## TiSi2 (No. 63), C at a vacancy trap on the Ti sublattice, C coordinated by 3 Si and 2 Ti, vacancy formation energy included, C referenced to diamond and removed Ti to elemental Ti
RPBE on rescaled r2SCAN geometries results
remark: not checked against measurements
solution energy without ZPE correction: 4.36 eV

## entrance-channel complex of the gas-phase SiH2F2 + AlH3 → SiH3F + AlH2F exchange reaction, spin-zero state
PW6B95-D3(BJ)//ωB97X-D3(BJ) results
remark: not checked against measurements
298 K enthalpy referenced to the isolated reactants: -40.7 kJ/mol

## hydroxylated monoclinic HfO2(-111) surface bearing 2.3 terminal OH and 2.3 bridging OH per nm², reaction O-H* + GeBr4 → O-GeBr3* + HBr (first ligand exchange), simulation cell of area 1.31 nm²
RPBE//r2SCAN+rVV10 results
remark: not checked against measurements
energy of reaction ΔE_r at the most favourable site studied (reactants and products both separated): 0.75 eV

## cassiterite (SnO2), iridium dopant on a tin site (Ir_Sn), energetically preferred configuration in each charge state
DD-r2SCAN results
remark: the supercell may bias an open shell's anisotropy; not checked against measurements
algebraically smallest eigenvalue of P_ij, the elastic dipole tensor, in the +1 charge state with E_F at the valence-band edge (positive if the crystal expands): -9.1 eV
P_2 (principal elastic dipole components ordered P_1 ≤ P_2 ≤ P_3, positive = expansive), q = +1, E_F = E_VBM: -6.1 eV
highest principal component of the elastic dipole tensor, P_max (charge state +1, Fermi level at the valence band maximum, positive for expansion of the host): -4.8 eV

## amorphous phase of In-Ga-Zn-O with 3:2:1 cation stoichiometry, In atom (bonded to 5 O at 2.06 to 2.20 Å) (the higher in coupling of 2 such), defect-free quenched configuration #8
r2SCAN with semicore states results
remark: such values missed their lab check, which had only other elements; a learned potential made the glass
nuclear quadrupole interaction constant C_Q(¹¹⁵In): 316 MHz

## wurtzite ZnO, pair made of a sulfur dopant on an oxygen site and a copper dopant on a zinc site (S_O–Cu_Zn), charge +2, spin 1/2, about C1 symmetry, nucleus: Zn with 4 O at 1.91 to 2.03 Å and 1 Cu at 2.59 Å, 2.59 Å from the atom with the most spin
hybrid DFT (HSE06) results
remark: the isotropic part lacks core polarization
isotropic part of the zinc-67 hyperfine coupling: -7.26 MHz
axial component (A∥ − A_iso)/2 of the ⁶⁷Zn hyperfine tensor: 0.82 MHz

## SiC (No. 186), Ta substituting for Si at an a-type threading edge dislocation (TED), 4H, Burgers vector b = 1/3⟨11-20⟩, dislocation line ∥ [0001], (1-100) glide plane, most stable core found, one defect every 10.1 Å along the dislocation
DFT (r2SCAN) results
remark: this method missed its lab check in Si; may not be converged with the cell's size; a better reconstructed core would probably bind less
defect–dislocation interaction energy at E_F = E_g/2 above the VBM, attraction counted as positive, charge 0 at the core and +1 in bulk: 3.55 eV
dislocation binding energy of the defect with charge +1, positive if attractive: 3.10 eV
dislocation binding energy of the defect with charge 0, positive if attractive: 4.42 eV

## bare RuAl(110), ordered monolayer of the carboxylic acid C5H10O2 (R-COOH → RCOO* + ½ H2, R = butyl), 5.32 molecules per nm², 2 per cell
BEEF-vdW on rev-vdW-DF2 geometries results
remark: this kind of calculation missed its lab check; r2SCAN+rVV10's magnetism here may be an artefact; such changes were mostly too negative
work function shift relative to the uncoated surface: -1.47 eV

## clean m-ZrO2(-111), C atom (in C5HF6O2; bonded to O and 2 C; one of 2 alike) of reacted hexafluoroacetylacetone (enol) (split into C5HF6O2 (on Zr) and H (on O)), adsorption density 0.75 nm⁻²
r2SCAN ΔSCF on r2SCAN+rVV10 geometries results
remark: not checked against measurements; other products may be lower
initial-state part of the C 1s shift (relative to C bonded to O and 2 C in gaseous Hhfac, a mean over 2 such atoms): 0.10 eV

## otherwise H-terminated diamond(001)-(2×1) surface, reaction H(g) + F* → HF(g) (abstraction by a radical) at a surface C atom, H on an adjacent C, 1.01 nm² surface cell
transition-state theory on ωB97M-V//r2SCAN+rVV10 results
remark: r2SCAN+rVV10 missed its lab check on barriers
log10 of the gas-surface reaction rate in s⁻¹ per free site at a reactant gas pressure of 1 Torr and 700 °C: -0.6
log10 of the gas-surface reaction rate in s⁻¹ per free site at a reactant gas pressure of 1 Torr and 900 °C: 0.5
log10 of the gas-surface reaction rate in s⁻¹ per free site at a reactant gas pressure of 1 Torr and 1100 °C: 1.3

## Rh (No. 225), ruthenium atoms randomly occupying rhodium lattice sites, 12.0 defects per 100 lattice sites
r2SCAN on PBEsol geometries results
density of states at the Fermi level: 1.1 states/(eV atom)

## Mo3Al (No. 223), vacancy-mediated migration of silver, substitutional on the Mo site, paired with V_Mo
DFT (r2SCAN) results
Bader atomic charge of silver in the transition-state configuration: -0.90 e
m_Ag at the TS: 0 Bohr magnetons
defect relaxation volume in the saddle-point configuration: 2.0 Å^3
minimum Ag-Mo distance at the transition state: 2.63 angstrom
minimum Ag-Al distance at the transition state: 2.64 angstrom

## ZrC (No. 225), Mo impurity, chemical potentials bounded by the elemental phases or spontaneous vacancy formation, competing compounds not considered
DFT (r2SCAN) results
remark: this method missed its lab check; this route is in doubt
activation energy for Zr-vacancy-mediated diffusion at equilibrium under Zr-rich conditions, referenced to the most stable site: 12.09 eV
Q (V_Zr mechanism, equilibrium, C-rich, from the most stable site): 10.95 eV

## hexagonal La2O3 (P-3m1), Zn on La's site, charge +1, spin 1, about Cs symmetry, nucleus: La with 7 O at 2.30 to 2.70 Å, 2.7 Å from the atom with the most spin, mean of 2 alike
r2SCAN on HSE06 geometries results
remark: a lower, rearranged state exists
Voronoi spin population of the atom: 0.010 electrons

## heterobilayer with HfS2 on top of polar CuGaP2Se6, HfS2(√3×√3)/polar layer(1×1), interlayer twist 30°, polar layer strained to commensurability, its Cu side at the interface, its dipole toward the interface
HSE06-D3(BJ) on r2SCAN+rVV10 geometries results
remark: not checked against measurements
step in the planar-averaged electrostatic potential, upper vacuum minus lower: 0.295 V

## clean (10-10)-oriented GaN surface, C atom (bonded to O and 2 C) of intact adsorbed hexafluoroacetylacetone (enol), adsorption density 1.01 nm⁻²
r2SCAN on r2SCAN+rVV10 geometries results
remark: at best metastable, as a reacted form is lower
ground-state QTAIM charge of C: 0.80 e

## gaseous SiHCl2I, name: dichloroiodosilane
binary-encounter-Bethe (BEB) theory on G0W0 levels//ωB97X-D3(BJ) results
remark: this method missed its lab check
maximum total electron-impact ionization cross section: 15.2 Å²

## surface obtained from bare a-Al2O3 by exchanging 5.4 O per nm² for 2 F apiece, cell area 1.11 nm²
r2SCAN+rVV10 results
remark: a rebuilt layer, which a real surface needn't reach; one patch of a glass that a learned potential made; the slab may be too thin
VBM of the upper half of the slab vs. vacuum: -9.06 eV
lowest empty level of the top half of the slab, measured from vacuum: -3.46 eV

## beta-Ga2O3, pair made of an indium dopant on a gallium site and an iron dopant on a gallium site (In_Ga–Fe_Ga), charge +1, spin 2, on the Ga site with 6 O at a mean 2.00 Å and the Ga site with 6 O at a mean 2.00 Å, about C1 symmetry, nucleus: O with 1 Fe at 1.85 Å and 2 Ga at 1.88 to 2.01 Å, 1.85 Å from the atom with the most spin
hybrid DFT (HSE06) results
remark: the ground state is unsure
¹⁷O hyperfine coupling (A_xx + A_yy + A_zz)/3: -8.96 MHz
axial component of the ¹⁷O hyperfine tensor, (A∥ − A_iso)/2: -3.19 MHz
¹⁷O nuclear quadrupole coupling e²Qq/h: 5.49 MHz
EFG asymmetry parameter η: 0.80
Voronoi spin population of the atom: 0.047 electrons
integrated s spin density inside the atomic PAW sphere: 0.004 electrons

## a single W adatom on Mo(110) with Ta in a quarter of its top layer
transition-state theory on PBEsol with r2SCAN+rVV10's prefactor results
remark: not checked against measurements; the added element's arrangement is assumed
single-path hopping rate in the most favourable direction at 25 °C: 6.1e-11 s⁻¹
single-path hopping rate in the most favourable direction at 100 °C: 2e-06 s⁻¹
single-path hopping rate in the most favourable direction at 250 °C: 0.29 s⁻¹
single-path hopping rate in the most favourable direction at 400 °C: 200 s⁻¹

## indium gallium oxide (amorphous, 2 In per 1 Ga), In atom (bonded to 5 O; to 6 O without the defect; 2.14 Å from the defect) at an O vacancy (charge +2; the missing O was bonded to 3 In and 1 Ga; nearest metals Ga at 1.8 Å, In at 2.1 Å, In at 2.1 Å, In at 2.6 Å and Ga at 3.8 Å)
DFT (r2SCAN) results
remark: not checked against measurements; a learned potential made the glass; includes a lasting rearrangement of the glass; without the cell's charged background, about 0.2 eV higher per unit of positive charge; with the core hole its sign may differ
initial-state In 1s core-level binding energy shift relative to the In average in the defect-free film: 0.34 eV
defect-induced initial-state shift in the In 1s binding energy of the same atom: 0.11 eV

## SiO2 (No. 152), brittle cleavage parallel to the (01-11) crystallographic plane, low-quartz structure, two oxygen-terminated surfaces formed by separating planes initially 0.94 Å apart
DFT (r2SCAN) results
remark: the indices depend on the axes' setting, which may be turned 180° about c from the usual one
broken-bond density: 5.9 per nm²
constrained (uniaxial-strain) modulus M normal to the plane: 132 GPa

## O out-diffusion at Si-terminated NbSi2(10-12), oxygen at 1.0 atoms per nm², moving from its lowest energy minimum at depths of 2.15 to 4.3 Å to its lowest at depths up to 2.15 Å
RPBE on rescaled rev-vdW-DF2 geometries results
remark: not checked against measurements; a lower route may have been missed; not the effective barrier, as the route passes a lower minimum that would trap the atom
transition-state energy relative to the initial state, excluding zero-point energy: 0.60 eV

## CuInP2Se6 monolayer isostructural with monolayer CuInP2S6, at -1% biaxial strain, in a form with the mobile ion in the middle plane, moved towards the other metal, on the polar form's lattice
DFT-LDA results
remark: not checked against measurements
energy relative to the polar phase: 37.85 meV per 10-atom cell